Computed values

| Compound | Symmetry | Case | Method | Result |
|---|---|---|---|---|
| L12-ordered CoPt3 | - | +2.4% shear deformation between [110] and [001] | HSE06 | lowest q = 0 optical phonon frequency ν_opt (minus sign if imaginary) 111.5 cm-1 |
| fluorite-type PtAl2 | Fm-3m | +2.25% shear strain between [001] and [110] | MEAM (force field) | lowest q = 0 optical phonon frequency ν_opt (minus sign if imaginary) 325.2 cm-1 |
| TiMnCoSn | F-43m | +1.5% biaxial strain in the (001) plane | HSE06 | lowest q = 0 optical phonon frequency ν_opt (minus sign if imaginary) 221.4 cm-1 |
| MoS3SeW | P3m1 | +2.4% [0001] uniaxial strain | rev-vdW-DF2 | lowest q = 0 optical phonon frequency ν_opt (minus sign if imaginary) 23.22 cm-1 |
| AgCo2Ta | P4/mmm | - | PBEsol | lowest q = 0 optical phonon frequency ν_opt (minus sign if imaginary) 116.1 cm-1; basal-plane ρe-ph at room temperature 20.37 μΩ·cm; c-axis resistivity due to electron-phonon scattering at room temperature 17.90 μΩ·cm; electron-phonon coupling parameter 0.079; mean free path of electrons at room temperature 20.33 nm |
| Cl6SnZr | R-3 | - | PET-MAD-S 1.6 (machine-learned potential) | lowest q = 0 optical phonon frequency ν_opt (minus sign if imaginary) 40.37 cm-1 |
| Al3PtSi2Y3 | P-62m | - | SG4 | lowest q = 0 optical phonon frequency ν_opt (minus sign if imaginary) 111.7 cm-1 |
| BrCd2Cl3 | Pmm2 | - | HSE06+D3(BJ) | lowest q = 0 optical phonon frequency ν_opt (minus sign if imaginary) 39.49 cm-1 |